Calculations on monoclinic Cs2SiOSe2 in C2/m, #12 with r²SCAN+rVV10 yield a formation energy of -1.68 eV/atom.